DFT results

Crystal, Symmetry, Case, Theory, Remark, E_f [eV/atom], experiment
As3 Cl3 Mn2 P2, "P31m, No. 157", "2D form, 1-layer-thick film", PET-OMat-S (machine-learned potential), doubtful: it includes the strain energy of another functional's geometry, -0.34, -
Na2LiN3O6, Imm2, -, revPBE, doubtful: it includes the strain energy of another functional's geometry, -0.82, -
Nb1 Ta1 W2, "P2/m, No. 10", -, r²SCAN, doubtful: it includes the strain energy of another functional's geometry, -0.05, -
Ta2O5, Pbam, -, r²SCAN, -, -2.97, "Ta2O5 (phase not stated): formation enthalpy -2050 kJ/mol, or -3.035 eV/atom (298 K)"
S1 Sb2 Se1 Te1, "P2₁/m, No. 11", -, r²SCAN, doubtful: it includes the strain energy of another functional's geometry, -0.20, -
Ni1 Pd1 Si2, "Pmc2₁, No. 26", -, PBE, doubtful: it includes the strain energy of another functional's geometry, -0.49, -
Hg2 S4 Se1 Zn3, "R3m, No. 160", -, PET-MAD-S 1.6 (machine-learned potential), -, -0.64, -
Ge1 Se1 Sn1 Te1, -, 2D form, r²SCAN, doubtful: it includes the strain energy of another functional's geometry, -0.12, -